First-principles data

With SCAN, we obtain for PtMoSe3Te (space group P3m1, No. 156) a density of states within about 0.2 eV of the Fermi level of 0.405 states/eV per atom. With PBEsol, we obtain for MgFeO2 (space group R-3m, No. 166) (-1.6% isotropic strain within the (0001) plane) a density of states within about 0.2 eV of the Fermi level of 0.363 states/eV per atom, a mean Fermi velocity of 2.084 10⁵ m/s, a spin polarisation near the Fermi level of -100 %, a largest spin moment on one atom of 3.484 μB, an energy relative to the unstrained cell of 5.222 meV/atom and a mean in-plane stress, positive in tension of -5.265 GPa.